Simulation summary

single gas-phase pair of neutral Lu and Pb atoms, lowest electronic state found, head-on collision, by centre-of-mass energy by scalar-relativistic CCSD(T) (remark: not checked against measurements) => minimum interatomic separation R$_{min}$ in a collision at 300 eV 1.021 Å